Calculated properties

amorphous Al2O3 on an amorphous In3GaZn2O8 substrate, added F atom (bonded to 1 Al at 1.80 Å and 1 In at 2.12 Å with an angle of 128°; 0.8 Å into the amorphous In3GaZn2O8 from the interface) at an O vacancy with added 2 F (charge 0; 0.7 Å into the amorphous In3GaZn2O8 from the interface) in a stack by PBEsol ΔSCF on HSE06 geometries (remark: atoms' shifts narrowly missed their lab check; one small model of the interface) -> F 1s BE vs. amorphous In3GaZn2O8 VBM (calibrated to one measured line) 683.77 eV
adsorbed SiH3(NiPr2) on fluorinated bixbyite-phase In2O3(111) with a bridging F density of 3.4 nm⁻², coverage 0.56 per nm², reacted: its Si on 2 O, rearranged, and in the adsorbate 1 Si-H bond opened and 1 N-H bond formed, and in the surface 1 In-F and 1 In-O bonds opened by RPBE-D3//r²SCAN+rVV10 (remark: not checked against measurements; electrons probably enter the slab's conduction band, so it's sensitive to the cell and method; other products may be lower) -> energy of reactive adsorption from the gas phase, negative for exothermic adsorption -2.33 eV
Rh/Rh(111), single adatom at an A-type step with alternating Rh and Sn edge atoms by transition-state theory on r²SCAN+rVV10 with PBEsol's prefactor (remark: this method missed its lab check on barriers; the slab's magnetism may be an artefact; the added element's arrangement is assumed; the prefactor is assumed, and may be tenfold off; only a scale, as the barrier is under 3 kT) -> per-path rate constant for adatom hopping on the terrace at 250 °C 4.8e+11 s⁻¹, per-path rate constant for adatom hopping on the terrace at 400 °C 7.8e+11 s⁻¹
an extra Ni atom in amorphous GeO2, charge +1, mean over cells' lowest sites by r2SCAN meta-GGA (remark: a learned potential made the glass) -> Ni Bader charge 0.85 e, total magnetization 1 μ_B
OH-terminated α-Al2O3(0001) with 15.3 bridging OH nm⁻², band of the O-H stretch of weakly hydrogen-bonded OH bonded to two Al (the 3rd highest in wavenumber of 3 such; one mode per cell) at the reacting site after the step Ru(dmbd)(CO)3 → Ru(dmbd)(CO)2* + CO (dmbd = 2,3-dimethylbutadiene), 1.4 nm² cell by DFT (PBEsol) (remark: such values missed their lab check in r2SCAN+rVV10; the product may have lower forms) -> harmonic wavenumber 3530 1/cm
cubic O3Y2, substitutional hafnium on the yttrium site neighboring an oxygen self-interstitial, charge 0, spin 1/2, on the Y site with 6 O at a mean 2.28 Å, about C1 symmetry, nucleus: Y with 6 O at 2.25 to 2.30 Å, 4.15 Å from the atom with the most spin by DD-PBE0 on HSE06 geometries (remark: this charge is never the stable one; the isotropic part lacks core polarization) -> isotropic part of the ⁸⁹Y hyperfine tensor -4.09 MHz, ⁸⁹Y dipolar hyperfine coupling constant T (A∥ = A_iso + 2T) -1.49 MHz
HCOOH* → CHOH* + O* on Ru(0001) with 1.9 chd per nm², 1.59 nm² cell, chd: 1,3-cyclohexadiene by r²SCAN+rVV10//rev-vdW-DF2 (remark: not checked against measurements; an adsorbed state may be short-lived) -> ΔrE for separately adsorbed species -0.90 eV
gas-phase proton-transfer reaction InF2I + HI → InFI2 + HF by PBE0-D3(BJ)//ωB97X-D3(BJ) -> 298 K reaction enthalpy -92.2 kJ mol⁻¹
HfZrO4 [Pc], Si on Hf's site next to interstitial O, polar orthorhombic phase, Hf and Zr in alternate (001) planes, charge +2, at a 4-fold site of O, C1 symmetry, atom: the defect's O with the longer distance to its nearest O, with 1 O, 2 Hf and 1 Zr as neighbours by r2SCAN meta-GGA -> Einstein frequency along the stiffest axis (all other atoms fixed) 681 1/cm, second-highest vibrational wavenumber from the single-atom partial Hessian (all other atoms frozen) 442 1/cm, lowest principal Einstein frequency of the atom with the rest of the lattice held fixed 400 1/cm
single Al adatom on the adsorbate-free W-terminated WC(0001) face by r²SCAN+rVV10 -> shortest distance to an W atom at the transition state of the lowest-barrier hop 2.59 angstrom, saddle-point height over the outermost atom of the clean surface, lowest-energy hopping path 2.11 angstrom, atoms-in-molecules (AIM) charge at the saddle point of the minimum-barrier hop 0.44 e, Hirshfeld spin moment (absolute value) of the diffusing adatom at the top of the lowest hopping barrier 0.29 μ_B
polar o-HfO2 co-doped on the cation sublattice with La (3.12%) and P (3.12%), stress-free, one quasi-random Hf30LaPO64 cell, uniform polarization reversal through the tetragonal structure by r²SCAN+rVV10 (remark: the tetragonal structure is distorted) -> volume per cation at the transition state 33.76 Å³, calculated E_gap (at the transition state) 4.80 eV
Ge(111) surface with H termination, reaction GeCl2(g) + H* → GeHCl2* (insertion in a surface bond) at a surface Ge atom, 1.25 nm² cell by HSE06-D3(BJ)//r²SCAN+rVV10 with a CCSD(T) cluster correction (remark: not checked against measurements) -> adsorption energy before reaction (negative if bound) -0.49 eV, energy of reaction, from isolated reactants to product -1.21 eV
zinc-blende GaP, substitutional magnesium on the gallium site neighboring the phosphorus vacancy, charge -1, spin 1/2, about Cs symmetry, nucleus: Ga with 3 P at 2.38 to 2.41 Å, with the most spin by r²SCAN on HSE06 geometries (remark: the isotropic part lacks core polarization; in a test radical the isotropic part was over 25% off the all-electron value) -> A_iso(⁶⁹Ga) 1762 MHz, axial hyperfine coupling constant b of ⁶⁹Ga (with A∥ = a + 2b) 73.7 MHz
monoclinic HfO2 [P21/c], Mg on Hf's site next to Ti on Hf's site, net spin 0 μB at charge 0 and 1 μB at charge -1, in a metastable form at charge -1 by r2SCAN meta-GGA (remark: one charge is never the lowest (negative U); this method missed its lab check) -> (1−/0) level relative to the valence band maximum 0.88 eV, (1−/0) level's depth below the conduction band minimum 3.71 eV
amorphous indium gallium zinc oxide with an atomic ratio of In:Ga:Zn = 4:1:1, Zn atom (neighbours O at 1.93, 1.95 and 2.07 Å; H at 1.68 Å; nearest metal Ga at 3.03 Å; 1.68 Å from the defect) at an O vacancy holding one H (charge -1; as H on metal; the missing O was bonded to 2 In, 1 Ga and 1 Zn; nearest metals In at 1.7 Å, Ga at 1.8 Å, Zn at 2.3 Å, In at 2.5 Å and Zn at 3.8 Å) by LAK on r²SCAN geometries (remark: such values missed their lab check; a learned potential made the glass; metals trap two of the electrons, and in HSE06 such forms are almost never as stable as charge +1) -> ⁶⁷Zn quadrupole coupling constant (C_Q) -22.5 MHz, quadrupolar asymmetry parameter ηQ 0.31
rhombohedral BaO3Ti [R3m], substitutional manganese on the barium site by HSE06 hybrid DFT (remark: less sure for a partly filled d or f shell; an unsure finite-size correction; the host's gap is unsure; this method missed its lab check) -> (1+/5+) level relative to the valence band maximum 0.63 eV, (1+/5+) level's depth below the conduction band minimum 3.52 eV
bare wurtzite ZnO(10-10), surface Zn atom (bonded to 3 O, and to N of the adsorbate; level with the adsorbate-free surface's top heavy atom; one of 2 alike) beside the adsorbed product of the step Zr(NMe2)4 → Zr(NMe2)3* + NMe2*, coverage 0.75 per nm² by r²SCAN ΔSCF on r²SCAN+rVV10 geometries (remark: its lab check passed, but had no case like this; the product may have lower forms) -> XPS chemical shift of Zn 2p3/2 from the substrate component 0.54 eV, Zn 2p3/2 BE shift from the substrate line (initial-state part only) 0.63 eV, ΔBE_final(Zn 2p3/2) vs. substrate peak -0.09 eV
hexagonal 4H-SiC(0001) with one OH per top-layer Si, ordered monolayer of the aminosilane C15H33NSi (O-H* + R-SiMe2(NMe2) → O-SiMe2R* + HNMe2, R = undec-10-enyl) by optB88-vdW on rev-vdW-DF2 geometries (remark: not checked against measurements; on the hexagonally stacked one of this polytype's two terraces; a small difference, which magnifies errors; at one density or more, the reference surface relaxed to a lower form) -> ΔE per added molecule (2.04 → 2.44 molecules/nm², ΔE < 0 favorable) -0.7 eV, ΔE per added molecule (2.44 → 3.05 molecules/nm², ΔE < 0 favorable) -1.7 eV
TiSi2O6 glass, one CH4 molecule by r²SCAN on r²SCAN+rVV10 geometries (remark: not checked against measurements; a learned potential made the glass; in some cells a lower path may be missing, or counted from a lower form of the glass) -> median Ea for diffusion (highest transition state on the easiest route through the glass vs. the most stable site, n = 5 cells) 1.94 eV
CoSi2 [Fm-3m], Be on Co's site, rich limits set by the pure elements or spontaneous vacancies, ignoring other compounds by r2SCAN meta-GGA (remark: not checked against measurements) -> Be impurity formation energy in the Co-rich limit, referenced to bulk Be 1.23 eV, Be impurity formation energy in the Si-rich limit, referenced to bulk Be 0.00 eV
Co(0001) (clean surface), ordered monolayer of the alkyne C12H5F17 (R-C≡CH → RCC* + ½ H2, R = 1H,1H,2H,2H-perfluorodecyl), 2.72 molecules per nm², 1 per cell by r²SCAN+rVV10 on rev-vdW-DF2 geometries (remark: not checked against measurements) -> monolayer formation energy per molecule from the uncoated substrate and the vapor (negative values favorable) -2.86 eV, bare-substrate work function 5.11 eV
dissociation of adsorbed MoO2Br2 into adsorbed MoOBr2 and O on the H-covered, Si-terminated Mo3Si(110) surface (14.8 H nm⁻²), 1.35 nm² cell by rev-vdW-DF2 (remark: this method missed its lab check on clean surfaces' barriers; the layer rearranges into a higher form than its reference, and a lower one may exist; the barrier may be too high, as the path starts above the reactants' lowest state) -> forward barrier Ea,fwd, referenced to the adsorbed reactant 1.32 eV
H2 on the (321) surface of molybdenum precovered with 1.8 C6H6 species per nm², 1.67 nm² cell by rev-vdW-DF2 (remark: it may split as it lands) -> shortest H–Mo bond length between adsorbate and surface 1.89 angstrom, internal H-H bond length of the adsorbate 0.89 angstrom
an O vacancy with added F near the interface of amorphous La2O3 on amorphous SiO2, 3.1 Å into the amorphous La2O3 from interface 1 by r2SCAN meta-GGA (remark: one site in one model; the glass itself may hold the carrier; the same calculation in HSE06 missed its lab check) -> +1/0 CTL referenced to the VBM of amorphous La2O3 3.36 eV
missing Ge atom close to the GeO2/Ge(001) heterointerface, 0.1 Å into the amorphous GeO2 from interface 2, at a site bonded to 1 Ge + 3 O by HISS (remark: one site in one model; one charge is only metastable; the defect moves or rebonds away from this site; includes a wider rearrangement of the stack; the same calculation in HSE06 missed its lab check) -> ε(0/-1) − E_VBM, Ge 2.37 eV, ε(0/-2) − E_VBM, Ge 1.52 eV
a shorted capacitor of tetragonal (P4mm) BaTiO3 (001) on SrO-ended SrRuO3(001) and under Pd(001), 17 cation planes thick, ending in TiO2, cubic perovskite SrRuO3 and fcc Pd strained to fit the film, abrupt single-domain model, polarized away from the top interface, planes counted from the interface that the polarization points away from by r²SCAN+rVV10 (remark: not checked against measurements) -> mean cation Bader charge q_Bader in cation plane 7 2.29 e, mean cation Bader charge q_Bader in cation plane 8 1.56 e, mean cation Bader charge q_Bader in cation plane 9 2.29 e, mean cation Bader charge q_Bader in cation plane 10 1.56 e, mean cation Bader charge q_Bader in cation plane 11 2.29 e, mean cation Bader charge q_Bader in cation plane 12 1.56 e
polar orthorhombic Hf0.25Zr0.75O2 (space group 29) with cation-site Ca at 6.25% and compensating O vacancies on 3.12% of the O sublattice, stress-free, one quasi-random Zr23Hf7Ca2O62 cell, uniform polarization reversal with oxygen crossing the cation planes, through Pbcm by r²SCAN+rVV10 (remark: not checked against measurements) -> polarisation switching barrier 133.7 meV per formula unit, total energy change on polarization reversal with the dopant configuration frozen 0.3 meV per formula unit, half of the polarisation reversal 2P_s along the c-axis 63.9 μC/cm²
amorphous Ga-Zn oxide (Ga:Zn = 1:2), O atom (bonded to 4 Zn at 1.92 to 2.16 Å), defect-free, quenched sample 3 by r²SCAN with semicore states (remark: such values missed their lab check; a learned potential made the glass) -> C_Q(¹⁷O) -1.30 MHz
product complex of the gas-phase protolysis Ir(CH2CHCHCH2)Cp + CH3OH → Ir(CH2CHCHCH2)(CH3O) + CpH, singlet by ωB97X-D3(BJ) -> H-C bond distance (bond that forms during the reaction) 1.11 angstrom, H-C Mayer bond order (bond formed by the reaction) 0.91
NV [P-6m2], lithium diffusion via vacancies, on V's site, paired with a vacancy of V by PBEsol on r²SCAN geometries (remark: the same calculation in r2SCAN missed its lab check; a structure wasn't relaxed in its final electronic state) -> extrinsic diffusion activation energy (fixed vacancy concentration) 1.75 eV
H interstitial near the HfO2/GaAs(110) interface, 0.2 Å into the GaAs from interface 2, the lower (110) face of GaAs against HfO2, bonded to 1 O at charge +1, bonded to 2 Hf at charge -1, Fermi level at the VBM of GaAs, against H2 molecules by HSE06 hybrid DFT (remark: one site in one model; not checked against measurements) -> E_form(q = +1) 0.02 eV, E_form(q = 0) 1.52 eV
N replacing O near the interface of an amorphous HfO2 layer on amorphous InGa3Zn2O8, 1.9 Å into the amorphous HfO2 from interface 1, at a site bonded to 3 Hf + 1 Zn, Fermi level at the VBM of amorphous InGa3Zn2O8, against N2 molecules and O2 molecules by r2SCAN meta-GGA (remark: one site in one model; includes a wider rearrangement of the stack; not converged with the cell's size; not checked against measurements) -> E_form(q = +5) -3.67 eV, E_form(q = +4) -2.59 eV, E_form(q = +3) -0.41 eV